Computed values

## Nb2C, (10-10) film, about 8 Å thick, with Mo for the outermost Nb
RPBE results
density of states within about 0.2 eV of the Fermi level: 0.776 states/eV per atom